Simulation summary

Ca2Pd3Sb2 (C2/m), (100) surface, 9.9 Å film; r2SCAN; E_vac − EF 3.66 eV
HfIn2 (I41/amd), (001) surface, 13.4 Å film; r2SCAN+SOC; E_vac − EF 3.92 eV
TaW₆ (R3̄), (101̄0) face, 6.8 Å film; r2SCAN+D3(BJ); E_vac − EF 4.56 eV
FeCo₄Ge (C2/m), (110) face, 12.6 Å film; PBEsol; E_vac − EF 4.46 eV
YZrGe, (100)-oriented film, about 8 Å thick (on the ordered crystal's own axes); HISS; E_vac − EF 3.50 eV
TiCoNiZn (F4̄3m), (110) face, 4.1 Å film; r2SCAN; E_vac − EF 4.29 eV
TaWMo2 (Immm), (010) surface, 6.7 Å film; r2SCAN+SOC; E_vac − EF 4.78 eV
Sc₃RhAu₂ (P4/mmm), (110) face, 9.3 Å film; HSE06; E_vac − EF 3.65 eV
CoPtNi₂ (I4̄m2), (100) face, 3.6 Å film; r2SCAN; E_vac − EF 4.98 eV
MgYAuAg, (110)-oriented film, about 7 Å thick, with Hg for the outermost Ag; HSE06; E_vac − EF 3.52 eV
Ga₂Al₃ (R3̄m), (101̄1) face, 10.0 Å film; vdW-DF-C09; E_vac − EF 4.11 eV
ScHfCu (P4/nmm), (100) face, 4.7 Å film; N12; E_vac − EF 3.33 eV
TaCo (Cmcm), (110) face, 8.5 Å film; r2SCAN+SOC; E_vac − EF 4.17 eV
VB₃ (C2/m), (001) face, 16.5 Å film; r2SCAN+rVV10; E_vac − EF 4.48 eV
Ta₉Nb₂ (C2/m), (001) face, 10.9 Å film; rev-vdW-DF2; E_vac − EF 3.98 eV
LiPdH (P4/mmm), (110) face, 3.9 Å film; WC (remark: doubtful); E_vac − EF 4.30 eV